DFT results

compound  case  functional  remark  result
oxygen interstitial in a TaN(001)/amorphous HfO2/TaN(001) sandwich with 4.8 additional oxygen atoms per nm²  1.9 Å from the electrode's outer plane at interface 2, 8.0×10¹³ per cm²  DFT-PBEsol  one site in one model  number of electrons transferred from the defect to the electrode (Bader) -1.07; Bader charge on O -1.21 e
extra H atom at an interstitial site in an m-HfO2(010) stack between TiN(001) electrodes, O-enriched by 7.5 per nm²  2.1 Å from the electrode's outer plane at interface 1, 9.4×10¹³ per cm²  hybrid DFT (HSE06)  one site in one model  number of electrons transferred from the defect to the electrode (Bader) 0.45; Bader charge on H 0.64 e
O vacancy in TiN(001)/a-ZrO2/TiN(001)  2.0 Å from the electrode's outer plane at interface 1, at a site bonded to 1 Ti + 3 Zr, 8.6×10¹³ per cm²  LAK  one site in one model  number of electrons transferred from the defect to the electrode (Bader) 0.87
Mo on Al's site in a stack of amorphous Al2O3 between Mo(110) electrodes  2.3 Å from the electrode's outer plane at interface 1, at a site bonded to 4 O, 8.9×10¹³ per cm²  DFT (r2SCAN)  one site in one model; the defect moves or rebonds away from this site; includes another atom's leaving its site  number of electrons transferred from the defect to the electrode (Bader) 0.10; d_min of the Mo atom (bond to O) 1.86 Å; Bader charge on Mo 1.57 e
interstitial H in a stack of orthorhombic Hf0.5Zr0.5O2 between TiN(111) electrodes  1.8 Å from the electrode's outer plane at interface 1, 6.3×10¹³ per cm²  DFT (r2SCAN)  one site in one model  number of electrons transferred from the defect to the electrode (Bader) 0.17; d_min of the H atom (bond to Ti) 1.82 Å; Bader charge on H -0.68 e
interstitial F in a stack of amorphous HfO2 between W(110) electrodes with 6.2 more O per nm²  2.2 Å from the electrode's outer plane at interface 1, 8.8×10¹³ per cm²  hybrid DFT (HSE06)  one site in one model  number of electrons transferred from the defect to the electrode (Bader) -0.53; Bader charge on F -0.79 e